Sc5Co4Ni (space group P4/mmm), +2.4% uniaxial strain along [100], other dimensions held
functional: DFT (PBEsol)
remark: without LO-TO splitting
highest-frequency Γ mode without LO–TO splitting: 299 cm⁻¹

InHf₂N (space group P6₃/mmc, hexagonal), biaxial ε∥ = +3%, (11-20) plane
functional: PET-MAD-S 1.6 (machine-learned potential)
remark: without LO-TO splitting
highest-frequency Γ mode without LO–TO splitting: 528 cm⁻¹

Ca₄As₂HI (space group R-3m, rhombohedral)
functional: DFT (r2SCAN)
lowest optical-branch frequency at the BZ center (negative for an imaginary mode): 51.57 cm⁻¹
average high-frequency dielectric constant: 5.994
isotropically averaged refractive index n(λ → ∞): 2.448
extraordinary minus ordinary refractive index: -0.050

Ti₃W₂Ta₄ (space group P-3m1, trigonal)
functional: PET-MAD-S 1.6 (machine-learned potential)
remark: without LO-TO splitting
highest-frequency Γ mode without LO–TO splitting: 211 cm⁻¹

ZnAu₂Ag₃ (space group P4/mmm, tetragonal)
functional: v2-sregTM
DOS near EF (about ±0.2 eV): 0.285 states/eV per atom

TiZnLu₂O₆ (space group R-3, rhombohedral)
functional: DFT (PBEsol)
calculated smallest direct gap: 3.108 eV

NiScSi (space group P-62m, hexagonal), lattice fixed to that of ScNiAl
functional: optPBE-vdW
DOS near EF (about ±0.2 eV): 0.424 states/eV per atom

ScLu₃S₈ (space group P1, triclinic)
functional: DFT (r2SCAN)
remark: without LO-TO splitting
highest-frequency Γ mode without LO–TO splitting: 526 cm⁻¹

NbSb (space group P213)
functional: HISS
DOS near EF (about ±0.2 eV): 0.489 states/eV per atom

ZnPt₄Ag₃ (space group I4/mmm, tetragonal), lattice fixed to that of Mg₃Pt₄Zn
functional: DFT (PBEsol)
remark: without LO-TO splitting
highest-frequency Γ mode without LO–TO splitting: 226 cm⁻¹

IrTi₃Hf₂ (space group R-3m, rhombohedral)
functional: HISS
lowest optical-branch frequency at the BZ center (negative for an imaginary mode): 90.36 cm⁻¹

PtAuAg2 (space group R3m)
functional: MACE-MPA-0 (machine-learned potential)
remark: without LO-TO splitting
highest-frequency Γ mode without LO–TO splitting: 151 cm⁻¹